Calculated properties

Formula; Space group; System; Functional; Remark; Electron band mass [mₑ]
rhombohedral Ti2Si3C5; R3m, no. 160; +2.4% (0001) biaxial strain, out-of-plane dimension fixed; DFT (PBEsol); -; 0.73
tetragonal Al2S2Te; I4_1md, no. 109; constrained to the Ga2S2Te lattice; DFT-LDA; doubtful; 0.80
tetragonal CuLiO; I4/mmm, no. 139; -; GLLB-SC; -; 0.76
GeSi5; P3m1; -1% uniaxial strain along [0001]; DFT-LDA; -; 0.27
HfSn3O8; I-42m; at 5 GPa; optB88-vdW; -; 0.24
HfZrS4; -; sheet, +3% uniaxial strain in its plane, at right angles to a shortest lattice vector; DFT (PBE); doubtful; 0.46
tetragonal ordered Hf0.5Zr0.5O2; P-4m2, no. 115; 3 GPa; revTPSS; -; 0.82
rhombohedral ordered Cd0.8Zn0.2Te; R3m, no. 160; -; DFT (PBEsol); -; 0.06
ordered W0.25Mo0.75S2; -; 2D form, +4.5% uniaxial strain along the shortest lattice vector, other dimensions fixed; DFT (PBEsol); -; 0.38
monoclinic Ga4Hg11P4Cl16; C2/m, no. 12; uniaxially strained by +2% along [001]; r2SCAN+D4; -; 0.62
cubic RbCsO; F-43m, no. 216; biaxially strained by -1% in the (001) plane; DFT (PBEsol); -; 0.33
tetragonal ordered Sn0.2Si0.8C; I-4m2, no. 119; shear strain of +5.4% between the [100] and [001] directions; r2SCAN meta-GGA; -; 0.30
monoclinic Al3La3N2O6; Cm, no. 8; -; DFT (PBEsol); -; 0.46
Y2Ge2Te5; P-3m1; -; vdW-DF-cx; -; 0.61
cubic PtHfSi; F-43m, no. 216; -; DFT (PBE); -; 1.10
rhombohedral AlScLa2O6; R-3, no. 148; biaxially strained by +1.6% in the (0001) plane; DFT-LDA; doubtful; 2.16
ZnSiSe3; Cm; at 0.5 GPa; rVV10; doubtful; 1.03
Hg2ZnTe3; C2; +1% biaxial strain in the (001) plane; DFT-LDA; doubtful; 0.23
monoclinic Bi4PO4I; C2/m, no. 12; +2% (010) biaxial strain, out-of-plane dimension fixed; DFT (PBEsol); -; 0.15
Cu2AlGaO4; P-3m1; -; rSCAN; -; 0.55
thortveitite-type zinc pyrovanadate; -; uniaxially strained by -3.6% along [100]; rSCAN; -; 1.50
tetragonal ZnCs3Cl5; I4/mcm, no. 140; uniaxially strained by -3% along [110]; DFT (PBE); -; 0.43
Sb4SSe3I4; Pm; -; PBEsol+D3(BJ); -; 0.30
SnGe3O8; C2/m; -; DFT (PBE); -; 0.19
rhombohedral NbTaAg2O6; R3, no. 146; -; DFT (PBEsol); -; 0.67
La2O2Se; P-3m1; +2% uniaxial strain along [0001], other dimensions held; DFT (PBE); doubtful; 0.90
monoclinic ordered Hg0.25Cd0.75S; Cm, no. 8; -; DFT (PBE); -; 0.08
rhombohedral ordered Si0.5Sn0.5; R3m, no. 160; -; DFT (PBE); -; 0.12
CaBaHfZrO6; Pm; +3% uniaxial strain along [100]; DFT (PBEsol); -; 0.71
Zn4GeSiO8; I-4; -1% uniaxial strain along [110]; DFT (PBE); -; 0.29
fergusonite yttrium niobate; -; -; rev-vdW-DF2; doubtful; 1.37
tetragonal Mg2NaKAs2; P4mm, no. 99; -; DFT (PBE); -; 0.12